DFT results

Pt<sub>2</sub>PdFe<sub>9</sub> [P4/mmm, #123], -1.5% uniaxial strain along [001] by r2SCAN meta-GGA → magnetic moment per atom 2.26 μB per atom
KNp<sub>2</sub>Te<sub>6</sub> [Immm, #71] by vdW-DF2 (remark: doubtful: the k-mesh, or the interpolation on it, may be too coarse) → magnetic moment per atom 0.70 μB per atom